Q: What does DFT (r2SCAN) give for Nb₂TaC₂ in #15?
A: The average of the 4 shortest interatomic distances from the Nb site is 2.209 Å.